IrPdNi₂Si₂ (#99) by DFT (LDA) → electronic density of states near the Fermi level (within about 0.4 eV) 0.402 states/eV per atom
CaPd₂PAs (#107), tin-on-arsenic substitution, 1/9 substitution by DFT-r2SCAN → electronic density of states near the Fermi level (within about 0.4 eV) 0.391 states/eV per atom
Ti₄Ru₅Al (#123), hafnium-on-titanium substitution (14-fold site), 12.5% Hf doping by OFR2 → electronic density of states near the Fermi level (within about 0.4 eV) 0.299 states/eV per atom
PdNiTe (#62) by DFT (LDA) → electronic density of states near the Fermi level (within about 0.4 eV) 0.546 states/eV per atom